DFT results

| Formula | Symmetry | Theory | Result |
|---|---|---|---|
| MgIrPdGa | F4̄3m | r2SCAN | NN Ir–Ga separation 2.65 Å; NN Mg–Pd separation 2.65 Å |
| ZrIrGa | Pnma | r2SCAN | CIE 1976 lightness 76; CIELAB red-green coordinate a* 1; b* (CIELAB color) -2; chroma C* 2 |
| K2MoCl2F4 | C2/m | HSE06 | calculated band gap 2.52 eV |
| Ca₂Pt₆AsP | Pmmn | r2SCAN | CIE 1976 lightness 77; CIELAB red-green coordinate a* 0.00; b* (CIELAB color) -1; chroma C* 1 |
| K₃Na₂TlBr₆ | C2/m | r²SCAN+rVV10 | NN Na–Br separation 2.99 Å; NN K–Br separation 3.15 Å; NN Tl–Br separation 3.23 Å |
| Lu₂PdO₄ | Cmce | r2SCAN | c-axis hole mass m_h,c 1.6 m0; m_h* along b 1.7 m0; effective hole mass parallel to a 35 m0 |
| SiPI | Pca2₁ | r²SCAN+rVV10 | electron mass parallel to the c-axis 0.38 m0; electron effective mass along [100] 1.2 m0; electron effective mass along b 1.8 m0 |
| Pd8SbAs2 | C2/m | r2SCAN | V_zz(Sb) -10.2 ×10²¹ V/m²; EFG asymmetry parameter η at the Sb site 0.74; magnitude of the Sb quadrupole coupling constant 134 MHz; Sb NQR frequency ν_NQR (highest line) 37.0 MHz; V_zz(As) -4.26 ×10²¹ V/m²; EFG asymmetry parameter η at the As site 0.47 |
| TmPtGe | Pnma | r2SCAN | partial DOS of Tm 5d states at E_F per eV and Tm atom 0.44; partial DOS of Pt 5d states at E_F per eV and Pt atom 0.21; partial DOS of Ge 4s states at E_F per eV and Ge atom 0.023; partial DOS of Ge 4p states at E_F per eV and Ge atom 0.33 |
| YFeGe₂ | Pnma | r2SCAN | worst-axis ρ_0λ 40.6 ×10⁻¹⁶ Ω m² |
| NaNiPS4 | I4/mcm | r²SCAN shifted to the HSE06 gap | energy at which direct absorption first reaches 1 per micrometre 3.23 eV; calculated absorption edge offset above E_g 0.62 eV; energy at which direct absorption first reaches 10 per micrometre 3.37 eV; α_dir(589 nm) 0.00 per μm; η_max of an ideal 0.5 μm thick solar cell (direct transitions only) 2.2 % |
| Li₂RaMnV₂O₈ | P3̄ | r²SCAN+U | formation energy from the elements -2.61 eV per atom |